{"formula": "triclinic Cu1 F8 H2 Sr1", "sg": "P-1", "xc": "r2SCAN shifted to the HSE06 gap", "computed offset of the absorption onset above the band gap [eV]": 0.04, "energy at which direct absorption first reaches 10 per micrometre [eV]": 3.41, "direct absorption coefficient at 589 nm [per μm]": 0.00, "theoretical maximum power conversion efficiency of a 0.5 μm thick solar cell from direct absorption [%]": 4.5}